DFT results

Ca8Mg5Fe2Si16O48 (C2) / r²SCAN+U / formation energy: -3.16 eV per atom
PbY$_{6}$O$_{12}$ (P$\bar{1}$, triclinic) / r²SCAN / formation energy: -3.16 eV per atom
MgTiZnGa (Pmmm, orthorhombic) / r²SCAN / formation energy: -0.29 eV per atom
V$_{2}$Pd$_{5}$Pt (Pbam, orthorhombic) / r²SCAN / formation energy: -0.33 eV per atom
SrZnIn (C2/m, monoclinic) / r²SCAN / formation energy: -0.44 eV per atom
C$_{6}$H$_{20}$I$_{4}$N$_{2}$O$_{2}$Pb (P2$_{1}$/c, monoclinic) / r²SCAN+rVV10 / formation energy: -0.41 eV per atom
Li$_{2}$LaNpO$_{2}$Te$_{2}$ (P4mm, tetragonal) / r²SCAN / formation energy: -2.37 eV per atom
PuAgAsO (P4/nmm, tetragonal) / r²SCAN / formation energy: -1.70 eV per atom